Task: estimate the result of a mean-field microkinetic model on r²SCAN+rVV10//rev-vdW-DF2 (worse than guessing on published processes) for thermal ALD of Ni on Ni(111) using Ni(dmap)2 followed by N₂O (doses: 10 Pa for 2 s then 100 Pa for 10 s, with 5 s purges, dmap: 1-dimethylamino-2-propoxide) (remark: this model missed its lab check; the model has no sink for the precursor's carbon, so any that stays limits growth; self-limited growth).
Answer: net Ni GPC at 300 °C 2.7 atoms/nm² and net Ni GPC at 400 °C 4.6 atoms/nm²